Within r2SCAN meta-GGA, tetragonal CoNi6Rh (P4/mmm, tetragonal) is found to have a volume-normalized absorption cross section of a small nanosphere in water (400–700 nm) of 12 μm²/μm³ and a volume-normalized absorption cross section of a small nanosphere in water (700–1350 nm) of 3.3 μm²/μm³.

Within r2SCAN meta-GGA, orthorhombic Ge2La3Pt4Si2 (Immm, orthorhombic) (remark: metallic, and in good metals electrons carry most of the heat) is found to have a B/G of 3.05, a v_l of 4.11 km s⁻¹, a transverse sound velocity of 1.96 km s⁻¹, a v_m of 2.21 km s⁻¹, a characteristic Debye temperature Θ of 239 K and a theoretical minimum κ_L of 0.59 W/(m K).

Within r2SCAN meta-GGA, tetragonal Hf2PdPt9 (P4/mmm, tetragonal) is found to have an average QTAIM charge of Hf of 2.00 e, an average QTAIM charge of Pd of 0.12 e and an average QTAIM charge of Pt of -0.46 e.

Within r2SCAN meta-GGA, cubic La2O7Pt2 (Fd-3m, cubic) is found to have a bulk modulus B_0 of 192 GPa.